According to HSE, Ra2SrAl2As4 (space group C2/m) (on the lattice of Ba2SrAl2As4) has a theoretical band gap of 0.65 eV.
At the GW (G0W0 from HSE06) level, CdPb2S2Se (space group Imm2, no. 44) (+0.75% shear strain between [001] and [100]) shows a theoretical band gap of 1.27 eV.
At the HSE06@PBE level, B6Bi (space group R-3m) shows a theoretical band gap of 1.48 eV.
According to B1WC, chalcopyrite AlAgS2 (space group I-42d, no. 122) (+2% biaxial strain in the (100) plane, other dimensions held) has a theoretical band gap of 2.88 eV. In the lab, unstrained AlAgS2 (chalcopyrite, I-42d) shows a band gap of 3.13 eV.
According to r²SCAN, B2 PdMn (-2% biaxial strain in the (111) plane) (remark: not the ground state) has a theoretical band gap of 0.00 eV. Measurements on unstrained PdMn (P4/mmm) find a band gap of 0 eV (metallic, no gap).
According to r²SCAN, ZrVW (space group Imma) (-1.2% uniaxial strain along [001]) has a theoretical band gap of 0.00 eV.
At the B1WC level, SbGaS2Se (space group Cmc21) shows a theoretical band gap of 2.24 eV.
At the r²SCAN level, Rb4AuI2Cl (space group Cmmm) shows a theoretical band gap of 3.55 eV.
At the HSE06+D3(BJ) level, C12H8O4S4 (space group C2221, no. 20) (-1.2% biaxial strain in the (001) plane) shows a theoretical band gap of 2.45 eV.
According to r²SCAN, MoTi3NiSi7 (space group Pmm2) (on the lattice of MoCo3NiSi7) has a theoretical band gap of 0.00 eV.
At the PBE0 level, Cd4KRbCs2Sb4 (space group C2/m, no. 12) shows a theoretical band gap of 1.31 eV.
At the GGA-PBEsol level, Hf2B3C (space group Imm2, no. 44) (-3% uniaxial strain along [010], other dimensions held) shows a theoretical band gap of 0.00 eV.